{"compound": "VN", "space_group": "P6_3/mmc, #194", "system": "ε_biax = -1% in the (0001) plane", "method": "GFN1-xTB (tight binding)", "E(ε) − E(0) [meV per atom]": 0.280, "mean biaxial stress (tension positive) [GPa]": -3.422}
{"compound": "HfZrO4", "space_group": "P-4m2, #115", "system": "+1% uniaxial deformation along [100]", "method": "DFT-PBE", "E(ε) − E(0) [meV per atom]": 0.725, "uniaxial stress (tension positive) [GPa]": 2.102}